{"compound": "tetragonal ordered In₀.₈Ga₀.₂Sb", "space_group": "I4̄m2", "method": "PET-OMAD-S (machine-learned potential)", "elastic constant C44 [GPa]": 27.36, "Poisson's ratio (Hill average)": 0.295, "Vickers hardness (empirical estimate) [GPa]": 3.005, "longitudinal speed of sound in a polycrystal [km/s]": 3.474, "transverse speed of sound in a polycrystal [km/s]": 1.875, "elastic Debye temperature [K]": 193.5}
{"compound": "trigonal Al₃PAs₂", "space_group": "P3m1", "method": "PET-MAD-S 1.6 (machine-learned potential)", "elastic constant C44 [GPa]": 36.78}
{"compound": "BaCaCr2O6", "space_group": "P4/mmm", "method": "MACE-MPA-0 (machine-learned potential)", "remark": "not the ground state", "elastic constant C44 [GPa]": 71.16, "Poisson's ratio (Hill average)": 0.301, "longitudinal speed of sound in a polycrystal [km/s]": 6.604, "transverse speed of sound in a polycrystal [km/s]": 3.523, "elastic Debye temperature [K]": 511.5}
{"compound": "rhombohedral Mg₆S₄TeSe", "space_group": "R3", "method": "MACE-MPA-0 (machine-learned potential)", "elastic constant C44 [GPa]": 14.45}
{"compound": "hexagonal TaFe₆Si₆", "space_group": "P6/mmm", "method": "PET-OMat-S (machine-learned potential)", "remark": "not the ground state", "elastic constant C44 [GPa]": 123.8, "Poisson's ratio (Hill average)": 0.291, "longitudinal speed of sound in a polycrystal [km/s]": 6.451, "transverse speed of sound in a polycrystal [km/s]": 3.502, "elastic Debye temperature [K]": 507.4}
{"compound": "trigonal Hg₆SSe₄Te", "space_group": "P3m1", "method": "GGA-PBE", "remark": "doubtful", "elastic constant C44 [GPa]": 11.31, "Poisson's ratio (Hill average)": 0.369, "longitudinal speed of sound in a polycrystal [km/s]": 2.759, "transverse speed of sound in a polycrystal [km/s]": 1.256, "elastic Debye temperature [K]": 134.1}
{"compound": "stannite-type Cu₂HgSiTe₄", "method": "MACE-MPA-0+D3(BJ) (machine-learned potential)", "elastic constant C44 [GPa]": 25.28, "Poisson's ratio (Hill average)": 0.342, "longitudinal speed of sound in a polycrystal [km/s]": 3.469, "transverse speed of sound in a polycrystal [km/s]": 1.701, "elastic Debye temperature [K]": 187.9}
{"compound": "rhombohedral TaWB₂", "space_group": "R3̄m", "method": "PET-OMAD-S (machine-learned potential)", "elastic constant C44 [GPa]": 184.6, "Poisson's ratio (Hill average)": 0.266, "longitudinal speed of sound in a polycrystal [km/s]": 5.671, "transverse speed of sound in a polycrystal [km/s]": 3.202, "elastic Debye temperature [K]": 471.5}
{"compound": "hexagonal Nb₅C₆", "space_group": "P6₃/mcm", "method": "MACE-MPA-0 (machine-learned potential)", "elastic constant C44 [GPa]": 115.7}
{"compound": "rhombohedral ZrTi₄V₂N₇", "space_group": "R3m", "method": "PET-OMat-S (machine-learned potential)", "elastic constant C44 [GPa]": 174.4}
{"compound": "Mg2PBr", "space_group": "R3m", "system": "on the lattice of Mg2AsBr", "method": "SevenNet-0+D3(BJ) (machine-learned potential)", "elastic constant C44 [GPa]": 7.08, "Poisson's ratio (Hill average)": 0.288, "longitudinal speed of sound in a polycrystal [km/s]": 3.874, "transverse speed of sound in a polycrystal [km/s]": 2.114, "elastic Debye temperature [K]": 231.2}
{"compound": "LiInS2", "space_group": "R3m", "method": "PET-OMat-S (machine-learned potential)", "elastic constant C44 [GPa]": 11.09, "Poisson's ratio (Hill average)": 0.296, "longitudinal speed of sound in a polycrystal [km/s]": 3.985, "transverse speed of sound in a polycrystal [km/s]": 2.147, "elastic Debye temperature [K]": 249.3}
{"compound": "RuCo2IrSi8", "space_group": "R3m", "method": "PET-OMat-S (machine-learned potential)", "elastic constant C44 [GPa]": 56.61}
{"compound": "cubic LiIrGa₂", "space_group": "Fm3̄m", "method": "r2SCAN meta-GGA", "elastic constant C44 [GPa]": 91.54, "Poisson's ratio (Hill average)": 0.360}
{"compound": "tetragonal ordered GeSe₀.₂₅Te₀.₇₅", "space_group": "P4/mmm", "method": "MACE-MPA-0 (machine-learned potential)", "elastic constant C44 [GPa]": 16.82, "Poisson's ratio (Hill average)": 0.247, "longitudinal speed of sound in a polycrystal [km/s]": 3.945, "transverse speed of sound in a polycrystal [km/s]": 2.287, "elastic Debye temperature [K]": 255.2}
{"compound": "copper (Cu)", "method": "r2SCAN meta-GGA", "elastic constant C44 [GPa]": 91.96, "Poisson's ratio (Hill average)": 0.343, "longitudinal speed of sound in a polycrystal [km/s]": 5.109, "transverse speed of sound in a polycrystal [km/s]": 2.500, "elastic Debye temperature [K]": 371.2, "measured": "C44 = 75.8 GPa (fcc), Poisson's ratio = 0.34 (fcc, 293 K), longitudinal speed of sound = 4759 m/s, or 4.759 km/s (annealed), transverse speed of sound = 2300 m/s (fcc), Debye temperature = 315 K (3-layer polytype, calorimetric, fitted where Cm = half of 3R)"}
{"compound": "rhombohedral Sc₄RuZnGa₂", "space_group": "R3̄m", "method": "PET-OMAD-S (machine-learned potential)", "elastic constant C44 [GPa]": 34.21}
{"compound": "trigonal InGa₂As₂Sb", "space_group": "P3m1", "method": "GGA-PBEsol", "remark": "doubtful", "elastic constant C44 [GPa]": 25.33, "Poisson's ratio (Hill average)": 0.274, "Vickers hardness (empirical estimate) [GPa]": 4.457, "longitudinal speed of sound in a polycrystal [km/s]": 4.156, "transverse speed of sound in a polycrystal [km/s]": 2.319, "elastic Debye temperature [K]": 257.8}
{"compound": "tetragonal ordered Cu₃Ta₀.₅Nb₀.₅S₄", "space_group": "P4̄2m", "method": "PET-OMAD-S (machine-learned potential)", "elastic constant C44 [GPa]": 18.32}
{"compound": "trigonal zirconium diselenide (ZrSe₂)", "space_group": "P3̄m1", "method": "PBE+D3(BJ)", "elastic constant C44 [GPa]": 15.26, "Poisson's ratio (Hill average)": 0.200}
{"compound": "trigonal CoMg₅O₆", "space_group": "P3m1", "method": "rigid-ion Morse (force field)", "elastic constant C44 [GPa]": 40.40, "Poisson's ratio (Hill average)": 0.384, "longitudinal speed of sound in a polycrystal [km/s]": 7.002, "transverse speed of sound in a polycrystal [km/s]": 3.041, "elastic Debye temperature [K]": 446.1}
{"compound": "cubic LiMgAuSn", "space_group": "F4̄3m", "method": "vdW-DF-cx", "elastic constant C44 [GPa]": 42.05, "Poisson's ratio (Hill average)": 0.378}
{"compound": "tetragonal Au₂InSb", "space_group": "P4/mmm", "method": "PET-OMat-S (machine-learned potential)", "remark": "doubtful: it relaxed to a cell whose proportions differ from the given one's by over 8%", "elastic constant C44 [GPa]": 5.31, "Poisson's ratio (Hill average)": 0.448, "longitudinal speed of sound in a polycrystal [km/s]": 2.596, "transverse speed of sound in a polycrystal [km/s]": 0.799, "elastic Debye temperature [K]": 96.66}
{"compound": "rhombohedral ordered In₀.₇₅Al₀.₂₅N", "space_group": "R3̄m", "method": "MACE-MPA-0 (machine-learned potential)", "elastic constant C44 [GPa]": 99.61, "Poisson's ratio (Hill average)": 0.279, "longitudinal speed of sound in a polycrystal [km/s]": 6.552, "transverse speed of sound in a polycrystal [km/s]": 3.630, "elastic Debye temperature [K]": 528.2}